* ZrAuCuIn (F-43m): PBEsol elastic constant C$_{44}$ 64.59 GPa, ħω_p (directional average) 4.992 eV, directionally averaged resistivity–mean free path product 13.91 10⁻¹⁶ Ω m², ν$_H$ 0.381
* CuF$_4$Mg (P2$_1$/c, monoclinic): HSE06 net magnetization 0.17 Bohr magnetons per atom
* AtCa$_3$I$_5$ (R3, rhombohedral): r2SCAN+D3(BJ) formation energy from the elements -2.08 eV per atom
* CGe$_3$Si$_4$ (Cm, monoclinic): r2SCAN theoretical density 3.901 g cm⁻³, mean nearest-neighbour distance 2.171 Å, length of lattice vector a 12.31 Å, b-axis length 3.708 Å, c lattice constant 6.482 Å, conventional-cell β 100.1 deg
* N$_2$Zn$_2$Zr (P$\bar{3}$m1, trigonal), same cell size and shape as Mg$_2$ZrN$_2$: HSE06 lowest zone-centre optic mode frequency (negative when imaginary) -36.21 1/cm
* MgLaZn2Ga (I-4m2, No. 119): LDA density of states within about 0.2 eV of the Fermi energy 0.536 states/eV per atom
* ReRh$_2$ (Cmcm, orthorhombic), +2% biaxial strain parallel to (010), zero out-of-plane strain: r2SCAN mean nearest-neighbour distance 2.688 Å, smallest first-neighbour distance of rhenium 2.690 Å, longest Re–X distance (X = first-shell neighbor) 2.757 Å
* HgIn$_2$Se$_2$ (R$\bar{3}$m, rhombohedral): LDA (remark: doubtful: it relaxed to a cell whose proportions differ from the given one's by over 8%) mean atomic volume 27.3 Å³/atom